MoOF(ads) on O-precovered Mo(110) with an O areal density of 6.2 × 10^14 cm⁻², surface cell area 1.12 nm² | rev-vdW-DF2 (remark: the layer rearranges into a higher form than its reference, and a lower one may exist) | shortest bond from adsorbate Mo to surface Mo: 2.45 Å | minimum bond length from adsorbed-species oxygen to surface molybdenum: 2.08 Å | intra-adsorbate Mo–F bond length: 1.88 Å | intra-adsorbate Mo–O bond length: 1.92 Å
single W adatom on W(110) with a 3:1 W:Pb mixed surface layer | r2SCAN+rVV10 (remark: the added element's arrangement is assumed) | d_min(adatom–W) at the saddle point of the lowest-energy hopping path: 2.24 Å | z_TS − z_top(clean) for the lowest-barrier hop: 1.14 Å | Bader partial charge at the lowest-barrier hop's transition state: 0.05 e | magnitude of the adatom's Hirshfeld spin moment at the transition state of the lowest-barrier hop: 0.77 Bohr magnetons
gas-phase dissociative ionization e⁻ + ZnMeI → ZnMe⁺ + I + 2 e⁻ | PBE0-D3(BJ)//ωB97X-D3(BJ) (remark: not checked against measurements) | thermochemical reaction threshold ΔE(0 K): 10.77 eV
amorphous InGaZnO4, Ga atom (bonded to 4 O at 1.82 to 1.86 Å), defect-free, quenched sample 5 | HSE06 on r2SCAN geometries (remark: such values missed their lab check; a learned potential made the glass) | C_Q(⁷¹Ga): 11.0 MHz
In-Ga-Zn oxide (amorphous, 1:3:6 metal atomic ratio), O atom (bonded to 2 In and 2 Zn; 3.94 Å from the defect) at an O vacancy (charge 0; the missing O was bonded to 1 In and 2 Zn; nearest metals Zn at 1.6 Å, Zn at 1.7 Å, In at 1.9 Å, Zn at 3.0 Å and Zn at 3.0 Å) | DFT-r2SCAN (remark: not checked against measurements; a learned potential made the glass; with the core hole its sign may differ) | ΔE_B(O 1s, initial state) with respect to the pristine-film O average: -0.19 eV | initial-state oxygen 1s core-electron binding energy minus that of the same atom without the defect: -0.12 eV
α-quartz SiO2 in P3221, Fe on Si's site, charge -1, spin 5/2, about C2 symmetry, nucleus: Fe with 4 O at 1.83 to 1.84 Å, part of the defect and with the most spin | DFT-HSE06 (remark: transition-metal guests' couplings missed their lab check; the orbital term is left out, and may be large) | principal component of the ⁵⁷Fe hyperfine tensor (smallest in absolute value): -19.5 MHz | intermediate-magnitude eigenvalue of the iron-57 hyperfine A-tensor: -19.5 MHz | largest-magnitude principal component of A(⁵⁷Fe): -19.7 MHz | core-polarization contribution to the ⁵⁷Fe isotropic hyperfine coupling constant: -28.8 MHz
hydroxylated monoclinic HfO₂(1̄11) surface (2.3 terminal OH/nm², 2.3 bridging OH/nm²), Hf atom (in C9H17HfN2; bonded to 2 N and 5 C, and to 2 O of the surface) of the adsorbed product of the step O-H* + HfCp(NMe2)3 → O-Hf(C5H5)(NMe2)2* + HNMe2, areal coverage of 0.76 per square nanometer | r2SCAN on r2SCAN+rVV10 geometries (remark: the product may have lower forms) | ground-state Bader charge of Hf: 2.37 e | final-state Bader charge of Hf, including the core-hole charge: 2.34 e | extra electrons in the adsorbate's Bader volumes with the core hole relative to the ground state (overestimate of charge transfer): 0.36
clean Pt(111) surface, reaction RuCp2 → Ru(C5H5)* + C5H5* (RuCp2 = bis(cyclopentadienyl)ruthenium), 1.07 nm² supercell | r2SCAN+rVV10 (remark: this method missed its lab check on barriers; a higher saddle may lie on the way; crowded by its periodic images; its electronic state is in doubt; the adsorbed molecule has a nearly broken bond) | E_TS − E_IS, with the adsorbed state as initial state (IS): 0.26 eV
clean (010) face of orthorhombic NiSi (Pnma, shortest axis b), surface Si atom (bonded to 4 Ni and Si, and to O of the adsorbate; level with the adsorbate-free surface's top heavy atom) beside intact adsorbed MoOCl4, areal coverage of 0.89 per square nanometer | r2SCAN+rVV10 (remark: the thin slab distorts; the surface is metastable, as it has a lower form; at best metastable, as a reacted form is lower) | minimum Si–Ni bond length: 2.25 Å | longest Si–Ni bond length: 2.43 Å | r(Si-Si): 2.44 Å | Si–O bond length to the adsorbate: 1.67 Å
alpha-Si₃N₄, substitutional Zr on the Si site, 6c Wyckoff site, 4 N neighbors at an average of 1.74 Å, chemical potentials referenced to the elemental phases (Δμ_i = 0) | DFT-HSE06 (remark: a hybrid suits this metal reservoir poorly; not checked against measurements) | midgap formation energy: 0.59 eV | preferred defect charge q with the electron chemical potential at mid-gap: 0.00 e | defect formation energy at the valence band maximum (q = 0): 0.59 eV | defect formation energy at the valence band maximum (q = -1): 5.52 eV | defect formation energy at the valence band maximum (q = -3): 16.60 eV | defect formation energy at the valence band maximum (q = -4): 22.28 eV
cubic zinc-blende AlN with Zr substituted on 18.8% of the cation sites and 6.25% of the cation sites left vacant for charge compensation, fully relaxed, single Al₃₆Zr₉N₄₈ SQS | HSE06 on r2SCAN+rVV10 geometries (remark: not checked against measurements) | ΔE_VBM with respect to the wurtzite phase (aligned at anion sites): 0.23 eV | E_CBM − E_CBM(wurtzite), aligned at the anions: -0.83 eV
amorphous oxide of In and Ga in the atomic ratio 1:5, Ga atom (neighbours O at 1.83, 1.85 and 1.90 Å; nearest metal Ga at 3.15 Å; 1.72 Å from the defect) at an O vacancy (charge +1; the missing O was bonded to 3 Ga; nearest metals Ga at 1.7 Å, Ga at 1.8 Å, Ga at 2.3 Å, Ga at 2.7 Å and Ga at 3.4 Å) | DFT-r2SCAN (remark: a learned potential made the glass; the structure isn't a minimum in HSE06; this form is never the stable one in HSE06) | integrated s spin density within the atom's PAW sphere: 0.040 electrons | p component of the local spin magnetization in the PAW sphere: 0.054 electrons | d spin density integrated over the atom's PAW sphere: 0.013 electrons
unsupported 16-cation-layer slab model of the rutile (P42/mnm) TiO₂ (001) surface, uncovered surfaces | r2SCAN+rVV10 (remark: the same calculation in HSE06 missed its lab check; the k-mesh can miss a band edge) | mean bulk-based ionization potential (IP) of the top and bottom surfaces: 5.96 eV
theta-Al₂O₃, O vacancy next to an Al vacancy, charge 0, spin 1/2, on the Al site with 4 O at a mean 1.77 Å and the O site with 3 Al at a mean 1.83 Å, about Cs symmetry, nucleus: O with 2 Al at 1.89 Å, with the most spin | DFT-HSE06 | smallest-magnitude principal value of the ¹⁷O hyperfine tensor: 83.2 MHz | ¹⁷O A-tensor eigenvalue of intermediate magnitude: 84.3 MHz | oxygen-17 hyperfine interaction tensor eigenvalue farthest from zero: -316 MHz | core spin-polarisation contribution to A_iso(¹⁷O): 112 MHz
gas-phase abstraction Pt(CH3)3Cp + H → Pt(CH2)(CH3)2Cp + H2 | PBE0-D3(BJ)//ωB97X-D3(BJ) (remark: the same calculation in ωB97M-V missed its lab check on transition metals' reaction enthalpies) | enthalpy of reaction at 298 K: -12.5 kJ mol⁻¹
aluminum on gallium's site with extra fluorine near the interface of amorphous SiO₂ on amorphous InGaZnO₄, model 2, 2.3 Å from interface 1 on the amorphous InGaZnO₄ side | HISS (remark: one site in one model; the passivant doesn't stay bonded at the defect; not checked against measurements) | fluorine binding energy (positive when bound, relative to the free atom) for a charge-conserving reaction at q = 0: 1.58 eV | energy required to remove the F atom to a free atom, with the Fermi level at midgap of amorphous InGaZnO₄: 2.57 eV | binding energy with respect to atomic F (positive = exothermic binding) at E_F = E_C of amorphous InGaZnO₄: 4.35 eV